First-principles data

dielectric-dependent range-separated hybrid r2SCAN run on Bi substituting for Se in free-standing monolayer 2H-WSe2 (remark: such values missed their lab check) finished: (0/1+) level relative to the valence band maximum = 0.21 eV, (0/1+) level's depth below the conduction band minimum = 2.37 eV, ε(+1/0) − E_vac = -5.56 eV, (1-/0) level relative to the valence band maximum = 1.09 eV, (1-/0) level's depth below the conduction band minimum = 1.49 eV, ε(0/-1) − E_vac = -4.68 eV
DD-RSH-CAM run on monoclinic As2Se3 (P21/c), tin-for-selenium substitution, 4e Wyckoff site, 2 As neighbours, mean distance 2.41 Å (remark: a charge may not be stable) finished: (1-/0) level relative to the valence band maximum = 1.76 eV, (1-/0) level's depth below the conduction band minimum = 0.43 eV, (2-/1-) level relative to the valence band maximum = 1.83 eV, (2-/1-) level's depth below the conduction band minimum = 0.36 eV